First-principles data

Q: What does HSE12 give for Ca-site La (next to 4 Au and 3 Pt) in Ca$_{2}$PtAu [Amm2] (1 in 12)?
A: The density of states within about 0.4 eV of the Fermi energy is 0.310 states/eV per atom.